Computed values

compound & case & theory & remark & result \\
\hline
low-density a-InGaZnO$_4$ model with ρ = 5.53 g·cm⁻³ & O atom (bonded to 2 In and 1 Ga at 1.80 to 2.15 Å), defect-free, quenched sample 2 & r2SCAN meta-GGA & such values missed their lab check; a learned potential made the glass & NQCC C_Q for ¹⁷O 5.95 MHz; asymmetry parameter η of the electric field gradient tensor 0.46 \\
SiO$_2$ (amorphous, densified) & one H2 molecule, at one cell's bottleneck, in a ring of 10 Si and 10 O atoms, centred 1.84 Å from the nearest atom of the undisturbed glass, closest contact H to O 2.16 Å & r²SCAN on r²SCAN+rVV10 geometries & not checked against measurements; the glass is a bond-switching model & bottleneck energy of the easiest permeation path through the glass, relative to the permeant in vacuum 0.82 eV; diffusion barrier (highest point on the lowest-barrier path through the glass, relative to the lowest-energy site) 0.81 eV \\